Simulation summary

[binary-encounter-Bethe (BEB) theory on G0W0 levels//ωB97X-D3(BJ)] gaseous InMe2(OAc), name: (acetato)dimethylindium (remark: not checked against measurements): total electron-impact ionization cross section at 70 eV = 18.6 Å², total electron-impact ionization cross section at 100 eV = 18.5 Å², total electron-impact ionization cross section at 200 eV = 15.2 Å², total electron-impact ionization cross section at 500 eV = 9.29 Å², total electron-impact ionization cross section at 1000 eV = 5.73 Å²
[binary-encounter-Bethe (BEB) theory on G0W0 levels//ωB97X-D3(BJ)] gaseous HNsBu2, name: di-sec-butylamine (remark: not checked against measurements): total electron-impact ionization cross section at 70 eV = 26.3 Å², total electron-impact ionization cross section at 100 eV = 25.5 Å², total electron-impact ionization cross section at 200 eV = 20.1 Å², total electron-impact ionization cross section at 500 eV = 11.7 Å², total electron-impact ionization cross section at 1000 eV = 7.05 Å²
[binary-encounter-Bethe (BEB) theory on G0W0 levels//ωB97X-D3(BJ)] gaseous Zr(iPr)Cl3, name: trichloro(isopropyl)zirconium (remark: not checked against measurements): total electron-impact ionization cross section at 70 eV = 23.4 Å², total electron-impact ionization cross section at 100 eV = 22.5 Å², total electron-impact ionization cross section at 200 eV = 17.5 Å², total electron-impact ionization cross section at 500 eV = 10.1 Å², total electron-impact ionization cross section at 1000 eV = 6.06 Å²
[binary-encounter-Bethe (BEB) theory on G0W0 levels//ωB97X-D3(BJ)] gaseous ZnEt(SiMe3), name: ethyl(trimethylsilyl)zinc (remark: not checked against measurements): total electron-impact ionization cross section at 70 eV = 23.0 Å², total electron-impact ionization cross section at 100 eV = 22.2 Å², total electron-impact ionization cross section at 200 eV = 17.6 Å², total electron-impact ionization cross section at 500 eV = 10.6 Å², total electron-impact ionization cross section at 1000 eV = 6.51 Å²
[binary-encounter-Bethe (BEB) theory on G0W0 levels//ωB97X-D3(BJ)] gaseous Co(OH)2, name: dihydroxocobalt (remark: not checked against measurements): total electron-impact ionization cross section at 70 eV = 7.59 Å², total electron-impact ionization cross section at 100 eV = 7.87 Å², total electron-impact ionization cross section at 200 eV = 7.05 Å², total electron-impact ionization cross section at 500 eV = 4.67 Å², total electron-impact ionization cross section at 1000 eV = 3.00 Å²
[binary-encounter-Bethe (BEB) theory on G0W0 levels//ωB97X-D3(BJ)] gaseous PH2(NMe2), name: (dimethylamino)phosphine (remark: not checked against measurements): total electron-impact ionization cross section at 70 eV = 12.9 Å², total electron-impact ionization cross section at 100 eV = 12.4 Å², total electron-impact ionization cross section at 200 eV = 9.63 Å², total electron-impact ionization cross section at 500 eV = 5.54 Å², total electron-impact ionization cross section at 1000 eV = 3.33 Å²
[binary-encounter-Bethe (BEB) theory on G0W0 levels//ωB97X-D3(BJ)] gaseous ZnEtI, name: ethyliodozinc (remark: not checked against measurements): total electron-impact ionization cross section at 70 eV = 14.5 Å², total electron-impact ionization cross section at 100 eV = 13.9 Å², total electron-impact ionization cross section at 200 eV = 11.0 Å², total electron-impact ionization cross section at 500 eV = 6.61 Å², total electron-impact ionization cross section at 1000 eV = 4.11 Å²
[binary-encounter-Bethe (BEB) theory on G0W0 levels//ωB97X-D3(BJ)] gaseous LaCl2(NiPr2), name: dichloro(diisopropylamido)lanthanum (remark: not checked against measurements): total electron-impact ionization cross section at 70 eV = 32.6 Å², total electron-impact ionization cross section at 100 eV = 31.3 Å², total electron-impact ionization cross section at 200 eV = 24.4 Å², total electron-impact ionization cross section at 500 eV = 14.1 Å², total electron-impact ionization cross section at 1000 eV = 8.46 Å²